Computed values

- β-Ga2Se3 in Cc, electrons: r²SCAN + SOC absolute Seebeck coefficient S(T = 900 K) at doping level N = 1e+18 cm⁻³ -484 μV/K, absolute Seebeck coefficient S(T = 900 K) at doping level N = 1e+19 cm⁻³ -298 μV/K, absolute Seebeck coefficient S(T = 900 K) at doping level N = 1e+20 cm⁻³ -173 μV/K
- orthorhombic GaRhS3 in Pnma, free holes: r²SCAN + SOC absolute Seebeck coefficient S(T = 900 K) at doping level N = 1e+18 cm⁻³ 784 μV/K, absolute Seebeck coefficient S(T = 900 K) at doping level N = 1e+19 cm⁻³ 587 μV/K, absolute Seebeck coefficient S(T = 900 K) at doping level N = 1e+20 cm⁻³ 389 μV/K, absolute Seebeck coefficient S(T = 900 K) at doping level N = 1e+21 cm⁻³ 199 μV/K
- Si2Te in Cmcm, electrons: HSE06 + SOC absolute Seebeck coefficient S(T = 900 K) at doping level N = 1e+18 cm⁻³ -24 μV/K, absolute Seebeck coefficient S(T = 900 K) at doping level N = 1e+19 cm⁻³ -42 μV/K, absolute Seebeck coefficient S(T = 900 K) at doping level N = 1e+20 cm⁻³ -147 μV/K, absolute Seebeck coefficient S(T = 900 K) at doping level N = 1e+21 cm⁻³ -113 μV/K
- monoclinic lanthanum oxyorthosilicate in C2/c, free holes: r²SCAN + SOC (remark: The holes are so heavy that they may hop rather than move in bands, which the calculation assumes) absolute Seebeck coefficient S(T = 900 K) at doping level N = 1e+18 cm⁻³ 832 μV/K, absolute Seebeck coefficient S(T = 900 K) at doping level N = 1e+19 cm⁻³ 634 μV/K, absolute Seebeck coefficient S(T = 900 K) at doping level N = 1e+20 cm⁻³ 435 μV/K, absolute Seebeck coefficient S(T = 900 K) at doping level N = 1e+21 cm⁻³ 239 μV/K
- rhombohedral Mg4Te3Se in R3m, free holes: HSE06 + SOC absolute Seebeck coefficient S(T = 900 K) at doping level N = 1e+18 cm⁻³ 623 μV/K, absolute Seebeck coefficient S(T = 900 K) at doping level N = 1e+19 cm⁻³ 426 μV/K, absolute Seebeck coefficient S(T = 900 K) at doping level N = 1e+20 cm⁻³ 243 μV/K, absolute Seebeck coefficient S(T = 900 K) at doping level N = 1e+21 cm⁻³ 120 μV/K
- tetragonal La2HfN2Se2 in I4/mmm, free holes: r²SCAN + SOC (remark: The undoped crystal's own electrons and holes change the coefficient by 10 μV/K or more up to 10¹⁸ per cm³ at 900 K, and the second set's often at heavier doping and lower temperature too. Those values hang on the gap, and on giving electrons and holes the same relaxation time. r2SCAN usually makes a gap too narrow. HSE06 gives these bands a gap of 1.59 eV) absolute Seebeck coefficient S(T = 900 K) at doping level N = 1e+18 cm⁻³ 555 μV/K, absolute Seebeck coefficient S(T = 900 K) at doping level N = 1e+19 cm⁻³ 379 μV/K, absolute Seebeck coefficient S(T = 900 K) at doping level N = 1e+20 cm⁻³ 200 μV/K, absolute Seebeck coefficient S(T = 900 K) at doping level N = 1e+21 cm⁻³ 79 μV/K
- AgRh(SO4)2 in C2/m, electrons: r²SCAN + SOC absolute Seebeck coefficient S(T = 900 K) at doping level N = 1e+18 cm⁻³ -798 μV/K, absolute Seebeck coefficient S(T = 900 K) at doping level N = 1e+19 cm⁻³ -605 μV/K, absolute Seebeck coefficient S(T = 900 K) at doping level N = 1e+20 cm⁻³ -406 μV/K, absolute Seebeck coefficient S(T = 900 K) at doping level N = 1e+21 cm⁻³ -207 μV/K
- PbHfS3 in Pnma, electrons: HSE06 + SOC absolute Seebeck coefficient S(T = 900 K) at doping level N = 1e+18 cm⁻³ -681 μV/K, absolute Seebeck coefficient S(T = 900 K) at doping level N = 1e+19 cm⁻³ -483 μV/K, absolute Seebeck coefficient S(T = 900 K) at doping level N = 1e+20 cm⁻³ -288 μV/K, absolute Seebeck coefficient S(T = 900 K) at doping level N = 1e+21 cm⁻³ -113 μV/K